First-principles data

We ran HSE06 on orthorhombic S2Se2SnZn3 (Cmm2) and found that its theoretical smallest direct gap is 2.264 eV and its hole mass (harmonic mean over directions) is 0.636 m_e.